When the CHCNC adsorbate on Ru(10-15) is calculated with rev-vdW-DF2, the shortest bond from adsorbate C to surface Ru is 2.00 Å, the shortest bond from adsorbate N to surface Ru is 2.14 Å, the longest C-N bond length within the adsorbate is 1.43 Å, the C-C bond length within the adsorbate is 1.45 Å and the C-H bond length within the adsorbate is 1.10 Å.